Simulation summary

With r2SCAN, we obtain for Ta3W13 (Amm2) an interband ε$_{2}$ at 3 eV of 20 and an interband ε$_{2}$ at 5 eV of 19.

With r2SCAN, we obtain for Cu$_{2}$AuAl (P4/mmm) an interband ε$_{2}$ at 0.5 eV of 33, an interband ε$_{2}$ at 0.75 eV of 12, an interband ε$_{2}$ at 1 eV of 4.3, an interband ε$_{2}$ at 1.25 eV of 2.7, an interband ε$_{2}$ at 1.5 eV of 2.8 and an interband ε$_{2}$ at 2 eV of 7.9.

With r2SCAN, we obtain for ScHfZr$_{2}$N (P4/mmm) an interband ε$_{2}$ at 3 eV of 18 and an interband ε$_{2}$ at 5 eV of 6.0.

With r2SCAN, we obtain for Na9Sn4 (P63/mmc) an interband ε$_{2}$ at 0.5 eV of 11, an interband ε$_{2}$ at 0.75 eV of 14, an interband ε$_{2}$ at 1 eV of 9.8, an interband ε$_{2}$ at 1.25 eV of 11, an interband ε$_{2}$ at 1.5 eV of 9.8 and an interband ε$_{2}$ at 2 eV of 12.

Calculations on L21 Co$_{2}$FeSn with r2SCAN yield an interband ε$_{2}$ at 3 eV of 13 and an interband ε$_{2}$ at 5 eV of 7.0.

With r2SCAN, we obtain for YPd5Ge (P4/mmm) an interband ε$_{2}$ at 0.5 eV of 1.5, an interband ε$_{2}$ at 0.75 eV of 8.1, an interband ε$_{2}$ at 1 eV of 16, an interband ε$_{2}$ at 1.25 eV of 28, an interband ε$_{2}$ at 1.5 eV of 28 and an interband ε$_{2}$ at 2 eV of 27.

Calculations on CaPtGa4 (Cmcm) with r2SCAN yield an interband ε$_{2}$ at 0.5 eV of 85, an interband ε$_{2}$ at 0.75 eV of 63, an interband ε$_{2}$ at 1 eV of 41, an interband ε$_{2}$ at 1.25 eV of 29, an interband ε$_{2}$ at 1.5 eV of 31 and an interband ε$_{2}$ at 2 eV of 21.

Calculations on HfFePt$_{2}$ (I4/mmm) with r2SCAN yield an interband ε$_{2}$ at 3 eV of 17 and an interband ε$_{2}$ at 5 eV of 11.

Calculations on Hf$_{4}$RhAl (I422) with r2SCAN yield an interband ε$_{2}$ at 0.5 eV of 100, an interband ε$_{2}$ at 0.75 eV of 87, an interband ε$_{2}$ at 1 eV of 65, an interband ε$_{2}$ at 1.25 eV of 47, an interband ε$_{2}$ at 1.5 eV of 29 and an interband ε$_{2}$ at 2 eV of 16.

With r2SCAN+rVV10, we obtain for La$_{4}$BiTe$_{3}$ (R$\bar{3}$m) an interband ε$_{2}$ at 3 eV of 5.8 and an interband ε$_{2}$ at 5 eV of 9.9.

Calculations on Sr$_{2}$Ca$_{2}$Zn$_{3}$Si$_{5}$ (P$\bar{6}$m2) with r2SCAN yield an interband ε$_{2}$ at 3 eV of 13 and an interband ε$_{2}$ at 5 eV of 7.4.

Calculations on Y$_{2}$Rh$_{5}$Al$_{2}$Sn (P4/mbm) with r2SCAN yield an interband ε$_{2}$ at 0.5 eV of 50, an interband ε$_{2}$ at 0.75 eV of 42, an interband ε$_{2}$ at 1 eV of 50, an interband ε$_{2}$ at 1.25 eV of 32, an interband ε$_{2}$ at 1.5 eV of 27 and an interband ε$_{2}$ at 2 eV of 19.

Calculations on CePd₂Al₂ (P4/nmm, No. 129) with r2SCAN yield an interband ε$_{2}$ at 3 eV of 5.3 and an interband ε$_{2}$ at 5 eV of 6.7.

Calculations on Zr$_{2}$Ag$_{2}$Al (Cmmm) with r2SCAN yield an interband ε$_{2}$ at 3 eV of 13 and an interband ε$_{2}$ at 5 eV of 7.3.

Calculations on Pd$_{5}$Si$_{3}$ (C2/c) with r2SCAN yield an interband ε$_{2}$ at 3 eV of 11 and an interband ε$_{2}$ at 5 eV of 6.9.

Calculations on Sc$_{5}$Ga$_{4}$ (C2/m) with r2SCAN yield an interband ε$_{2}$ at 3 eV of 9.9 and an interband ε$_{2}$ at 5 eV of 11.

With r2SCAN, we obtain for Ba$_{2}$IrAgC (P4/mmm) an interband ε$_{2}$ at 0.5 eV of 1.0, an interband ε$_{2}$ at 0.75 eV of 2.0, an interband ε$_{2}$ at 1 eV of 3.8, an interband ε$_{2}$ at 1.25 eV of 11, an interband ε$_{2}$ at 1.5 eV of 19 and an interband ε$_{2}$ at 2 eV of 13.

With r2SCAN, we obtain for La3Pd4Zn4 (C2/m) an interband ε$_{2}$ at 0.5 eV of 90, an interband ε$_{2}$ at 0.75 eV of 53, an interband ε$_{2}$ at 1 eV of 40, an interband ε$_{2}$ at 1.25 eV of 28, an interband ε$_{2}$ at 1.5 eV of 21 and an interband ε$_{2}$ at 2 eV of 11.

Calculations on Co$_{2}$NiPt (I$\bar{4}$m2) with r2SCAN yield an interband ε$_{2}$ at 3 eV of 15 and an interband ε$_{2}$ at 5 eV of 6.3.

Calculations on ZrRh6Al5 (Cmmm) with r2SCAN yield an interband ε$_{2}$ at 0.5 eV of 38, an interband ε$_{2}$ at 0.75 eV of 29, an interband ε$_{2}$ at 1 eV of 26, an interband ε$_{2}$ at 1.25 eV of 23, an interband ε$_{2}$ at 1.5 eV of 18 and an interband ε$_{2}$ at 2 eV of 16.

With r2SCAN, we obtain for La$_{2}$AuGe$_{3}$ (Fmmm) an interband ε$_{2}$ at 3 eV of 16 and an interband ε$_{2}$ at 5 eV of 8.5.

With r2SCAN, we obtain for Hf$_{3}$Ti (Pmm2) an interband ε$_{2}$ at 3 eV of 17 and an interband ε$_{2}$ at 5 eV of 7.9.

Calculations on tin monotelluride (Cmcm) with r2SCAN+rVV10 yield an interband ε$_{2}$ at 0.5 eV of 0.00, an interband ε$_{2}$ at 0.75 eV of 1.3, an interband ε$_{2}$ at 1 eV of 17, an interband ε$_{2}$ at 1.25 eV of 36, an interband ε$_{2}$ at 1.5 eV of 64 and an interband ε$_{2}$ at 2 eV of 36.

With r2SCAN+U, we obtain for Cu$_{3}$MgNi$_{4}$O$_{12}$ (Im$\bar{3}$) an interband ε$_{2}$ at 3 eV of 7.8 and an interband ε$_{2}$ at 5 eV of 3.8.

Calculations on YMg$_{3}$Rh (P2$_{1}$/m) with r2SCAN yield an interband ε$_{2}$ at 3 eV of 9.5 and an interband ε$_{2}$ at 5 eV of 3.9.

Calculations on Sn$_{3}$Te$_{2}$S (C2/c) with r2SCAN+rVV10 yield an interband ε$_{2}$ at 3 eV of 19 and an interband ε$_{2}$ at 5 eV of 4.0.

With r2SCAN, we obtain for BaFe$_{2}$C$_{2}$ (I4/mmm) an interband ε$_{2}$ at 0.5 eV of 36, an interband ε$_{2}$ at 0.75 eV of 29, an interband ε$_{2}$ at 1 eV of 23, an interband ε$_{2}$ at 1.25 eV of 18, an interband ε$_{2}$ at 1.5 eV of 18 and an interband ε$_{2}$ at 2 eV of 13.

Calculations on Cu$_{5}$Si$_{2}$S$_{7}$ (Cc) with r2SCAN yield an interband ε$_{2}$ at 0.5 eV of 14, an interband ε$_{2}$ at 0.75 eV of 3.8, an interband ε$_{2}$ at 1 eV of 1.8, an interband ε$_{2}$ at 1.25 eV of 0.94, an interband ε$_{2}$ at 1.5 eV of 0.54 and an interband ε$_{2}$ at 2 eV of 0.73.

With r2SCAN, we obtain for Y$_{2}$NiGe$_{6}$ (Amm2) an interband ε$_{2}$ at 3 eV of 16 and an interband ε$_{2}$ at 5 eV of 10.

Calculations on Ca$_{2}$Mg$_{6}$In$_{3}$ (P$\bar{6}$2m) with r2SCAN yield an interband ε$_{2}$ at 3 eV of 9.7 and an interband ε$_{2}$ at 5 eV of 2.5.

Calculations on Ta$_{3}$Fe (Pm$\bar{3}$n) with r2SCAN yield an interband ε$_{2}$ at 3 eV of 16 and an interband ε$_{2}$ at 5 eV of 8.6.

With r2SCAN, we obtain for Y$_{4}$GaSn$_{3}$ (Pmm2) an interband ε$_{2}$ at 3 eV of 13 and an interband ε$_{2}$ at 5 eV of 10.